HSE06 on r2SCAN geometries predicts that an In atom (bonded to 5 O; 3.52 Å from the defect) at interstitial H (charge -1; as H on metal; nearest metals Ga at 1.6 Å, Zn at 1.7 Å, In at 3.3 Å, Ga at 3.4 Å and In at 3.4 Å) in amorphous InGaZnO₄ with a low mass density of 5.24 g cm⁻³ (remark: such values missed their lab check, which had only other elements; a learned potential made the glass; usually not the lowest form at this charge) has a quadrupole coupling C_Q of ¹¹⁵In of 359 MHz.
r2SCAN-D4//ωB97X-D3(BJ) predicts that the reaction MnH(CO)₅(g) + e⁻ → MnH(CO)₄⁻(g) + CO(g) (remark: not checked against measurements) has a thermochemical threshold energy at 0 K of -0.47 eV.